{"formula": "clean AlN(101̄0) surface after uptake of 8.6 F atoms/nm²", "case": "periodic surface cell, 0.93 nm² in area", "xc": "rev-vdW-DF2//r²SCAN+rVV10", "remark": "a rebuilt layer, which a real surface needn't reach", "E_vac(modified) − E_vac(unmodified), each relative to the potential deep in the slab [eV]": 3.10}
{"formula": "Si(111), with one H on each top Si atom, after adsorbing 3.5 H per nm²", "case": "1.15 nm² cell", "xc": "HSE06//r²SCAN+rVV10", "remark": "a rebuilt layer, which a real surface needn't reach; r2SCAN+rVV10 missed its lab check on level shifts", "E_vac(modified) − E_vac(unmodified), each relative to the potential deep in the slab [eV]": 0.02}
{"formula": "otherwise bare (101̄0) surface of β-Si₃N₄ with 6.0 H adatoms per nm²", "case": "periodic surface cell, 1.32 nm² in area", "xc": "RPBE//r²SCAN+rVV10", "remark": "a rebuilt layer, which a real surface needn't reach", "E_vac(modified) − E_vac(unmodified), each relative to the potential deep in the slab [eV]": -0.99}
{"formula": "amorphous Si2N2O with 1.7 NH2, 3.4 OH and 3.4 NH per nm², after adsorbing 5.1 HF per nm²", "case": "1.18 nm² cell", "xc": "r²SCAN+rVV10", "remark": "a rebuilt layer, which a real surface needn't reach; one patch of a glass that a learned potential made; the starting surface has a lower form", "E_vac(modified) − E_vac(unmodified), each relative to the potential deep in the slab [eV]": 0.10}
{"formula": "clean InP(110) surface after uptake of 5.4 Br atoms/nm²", "case": "periodic surface cell, 1.47 nm² in area", "xc": "r²SCAN+rVV10", "remark": "a rebuilt layer, which a real surface needn't reach; this method missed its lab check on level shifts", "E_vac(modified) − E_vac(unmodified), each relative to the potential deep in the slab [eV]": 1.27}
{"formula": "initially bare diamond(100), with symmetric dimers (2×1), after adsorbing 4.0 HF per nm²", "case": "periodic surface cell, 1.01 nm² in area", "xc": "r²SCAN+rVV10", "remark": "r2SCAN+rVV10's magnetism here may be an artefact; this method missed its lab check on level shifts", "E_vac(modified) − E_vac(unmodified), each relative to the potential deep in the slab [eV]": -0.17}
{"formula": "TiO₂-terminated tetragonal SrTiO₃(001), initially bare, with 0.8 O per nm² each replaced by 2 Br", "case": "periodic surface cell, 1.21 nm² in area", "xc": "RPBE//r²SCAN+rVV10", "E_vac(modified) − E_vac(unmodified), each relative to the potential deep in the slab [eV]": 0.88}
{"formula": "rearranged OH-bearing amorphous SiO₂ surface at an adsorbed HCl coverage of 0.7 nm⁻²", "case": "periodic surface cell, 1.45 nm² in area", "xc": "HSE06//r²SCAN+rVV10", "remark": "a rebuilt layer, which a real surface needn't reach; one patch of a glass that a learned potential made", "E_vac(modified) − E_vac(unmodified), each relative to the potential deep in the slab [eV]": 0.35}
{"formula": "initially bare α-Al2O3(0001), after replacing 5.1 O per nm² by S", "case": "periodic surface cell, 1.37 nm² in area", "xc": "RPBE//r²SCAN+rVV10", "remark": "a rebuilt layer, which a real surface needn't reach", "E_vac(modified) − E_vac(unmodified), each relative to the potential deep in the slab [eV]": 2.21}
{"formula": "GaN(10-10), with one NH2 on each top Ga and one H on each top N, after replacing 6.1 NH2 per nm² by F", "case": "0.99 nm² cell", "xc": "RPBE//r²SCAN+rVV10", "E_vac(modified) − E_vac(unmodified), each relative to the potential deep in the slab [eV]": 2.52}